Computed values

HSE06 predicts that Fe on Ga's site in wurtzite GaN (space group P63mc) (charge 0, spin 5/2, about C3v symmetry, nucleus: Ga with 4 N at 1.95 to 1.96 Å, 5.18 Å from the atom with the most spin) (remark: the isotropic part lacks core polarization) has an isotropic ⁶⁹Ga hyperfine coupling a of -0.75 MHz and an axial ⁶⁹Ga hyperfine coupling b (A∥ = a + 2b) of 0.11 MHz.